Simulation summary

Crystal, System, Method, Remark, "Standard deviation over sites beside voids of the formation energy (charge 0, where H2 stays whole) [eV]"
molecule of H2 occupying an interstice of an amorphous InGaZnO4 network quenched at 3 kelvin per picosecond, "EF at the CBM, relative to H2 gas", HSE06 (relaxed in HSE06), a learned potential made the glass; not checked against measurements, 0.05